{"compound": "orthorhombic PdSi", "space_group": "#62", "system": "stoichiometric crystal", "method": "r²SCAN + transition-state theory with r²SCAN vibrations", "remark": "this method missed its lab check on diffusion in compounds; a lower path may exist", "Arrhenius activation energy at 300 °C of the net-transport (not tracer) diffusivity of Pd (along b) [eV]": 2.34, "log10 of the net-transport (not tracer) diffusivity of Pd in cm²/s at 100 °C (along b)": -33.2, "log10 of the net-transport (not tracer) diffusivity of Pd in cm²/s at 300 °C (along b)": -22.2, "log10 of the net-transport (not tracer) diffusivity of Pd in cm²/s at 400 °C (along b)": -19.1, "prefactor of the net-transport (not tracer) diffusivity of Pd (along b) [cm²/s]": 0.03, "activation volume of the net-transport (not tracer) diffusivity of Pd (along b) [atomic volumes]": 0.93}